Q: What does r2SCAN ΔSCF give for an O atom (neighbours Ga at 1.89 Å (which has 4 O), Zn at 1.96 Å (4 O), Zn at 1.99 Å (4 O), Zn at 2.00 Å (4 O)) in InGaZnO4 with an amorphous structure (defect-free, melt-quenched sample 6) (remark: not checked against measurements; a learned potential made the glass)?
A: The EB(O 1s) − ⟨EB(O 1s, defect-free film)⟩ is 0.87 eV.